Computed values

r2SCAN+rVV10 predicts that the Hf-Pd-Hg compound Hf4PdHg [P4/mmm, No. 123] has a theoretical bandgap energy of 0.00 eV.
r2SCAN meta-GGA predicts that Mg2CdSe2Te [Cmc2_1, No. 36] has a theoretical bandgap energy of 2.46 eV.
HSE06 hybrid DFT predicts that SrSn2Te3 (strontium tin telluride) [P-3m1, No. 164] (in the CaSn2Te3 lattice) has a theoretical bandgap energy of 0.96 eV.
HSE06 hybrid DFT gives Cs2AuPbF6 (cesium gold lead fluoride) [Fm-3m, No. 225] a theoretical bandgap energy of 0.00 eV.
optPBE-vdW gives SiCl3 [R-3, No. 148] (under 8 GPa) a theoretical bandgap energy of 4.60 eV.
HSE06 hybrid DFT predicts that the V-Cu compound V3Cu [Cmmm, No. 65] (under 20 GPa) has a theoretical bandgap energy of 0.00 eV.
B3LYP predicts that CuAu3I4 (copper gold iodide) [P-43m, No. 215] has a theoretical bandgap energy of 1.36 eV.
r2SCAN+D3(BJ) gives InSiTe3 [P-31m] (+2.4% biaxial strain in the (0001) plane) a theoretical bandgap energy of 0.65 eV.
r2SCAN meta-GGA predicts that MnCo2Al [Fm-3m] (-1.2% biaxial strain in the (111) plane) has a theoretical bandgap energy of 0.00 eV.
HSE06 hybrid DFT predicts that the Au-Ag-Cu compound AuAgCu [Imm2, No. 44] has a theoretical bandgap energy of 0.00 eV.
HSE06 hybrid DFT gives ordered Mg0.2Zn0.8Se0.8Te0.2 [Imm2, No. 44] (in the CdZn4Se4Te lattice) a theoretical bandgap energy of 2.00 eV.
PBEsol+SOC gives AlSb [F-43m] a theoretical bandgap energy of 0.92 eV. When it is measured, the band gap is 1.58 eV (indirect).